Calculated properties

## BiRu3O6 [R3], Fe atom occupying a Ru lattice site (Fe_Ru) (site 2 of 3), sublattice concentration 1/9
PBEsol results
D(E) averaged from about 0.4 eV below to about 0.4 eV above EF: 0.641 states/eV per atom
electron spin polarization in an energy window around EF: -1.38 %
net spin magnetic moment per cell: 3.578 μ_B
max. atomic spin moment ms: 3.421 μ_B

## Mg5Zn [R32]
HISS results
remark: doubtful
D(E) averaged from about 0.4 eV below to about 0.4 eV above EF: 0.273 states/eV per atom

## MgLaPt [P31m], neutral Mg vacancy (V_Mg), 27 atoms per supercell
HSE06 results
D(E) averaged from about 0.4 eV below to about 0.4 eV above EF: 0.606 states/eV per atom

## Pd3CoPtNi7 [Pmm2]
PBEsol results
D(E) averaged from about 0.4 eV below to about 0.4 eV above EF: 1.424 states/eV per atom
electron spin polarization in an energy window around EF: -61.66 %
max. atomic spin moment ms: 1.912 μ_B

## SrMg2Rh2 [I4/mmm], neutral Rh vacancy, 25-atom cell
optB88-vdW results
D(E) averaged from about 0.4 eV below to about 0.4 eV above EF: 0.459 states/eV per atom

## Y2Co5Ni5 [Pmmm]
PBEsol results
D(E) averaged from about 0.4 eV below to about 0.4 eV above EF: 1.256 states/eV per atom
electron spin polarization in an energy window around EF: -52.14 %
max. atomic spin moment ms: 1.488 μ_B

## YSi3 [I4/mmm], W atom occupying an Y lattice site (W_Y) (17-fold site), sublattice concentration 1/8
PBEsol results
D(E) averaged from about 0.4 eV below to about 0.4 eV above EF: 0.405 states/eV per atom

## La3TlC [Pm-3m], neutral La vacancy (V_La), 35 atoms per supercell
r2SCAN results
D(E) averaged from about 0.4 eV below to about 0.4 eV above EF: 0.700 states/eV per atom